Calculated properties

Crystal, Space group, Theory, Result
boron(III) fluoride (BF3), "P21/c, no. 14", r²SCAN+rVV10, hole mass (at 9° from a) 7.3 m_e; hole mass (at 9° from the normal to the ab plane) 21 m_e
BaHf(BO3)2, "R-3c, no. 167", r²SCAN, mean electron mass 1.20 m_e